Computed values

ωB97M-V/SMD//B3LYP-D4 gives the fourth transition state in the aqueous cleavage of the Sn-O bond of SnF3-OSi(OH)3 (a cluster model of a silicate of Sn) by HF2⁻ (3 further explicit waters, etchant at 1 mol/L, a path on which the metal first binds the new group; at this point: Sn-O breaks) a Sn(central)–O(leaving) Wiberg index of 0.14, a partial charge on the central Sn from IAO population analysis of 2.12 e and an IAO charge on the leaving O of -0.89 e.
ωB97M-V/SMD//B3LYP-D4 gives the second transition state in the aqueous cleavage of the Sn-O bond of Sn(OH)3-OSn(OH)3 (a cluster model of SnO2) by HO2⁻ (keeping its O-O bond) (3 further explicit waters, etchant at 1 mol/L, a path on which the metal first binds the new group; at this point: H transfer) a Sn(central)–O(leaving) Wiberg index of 0.39, a partial charge on the central Sn from IAO population analysis of 1.93 e and an IAO charge on the leaving O of -0.86 e.